Computed values

InGaS2 (P-6m2) by r2SCAN+D3(BJ)-ATM -> formation energy -0.77 eV per atom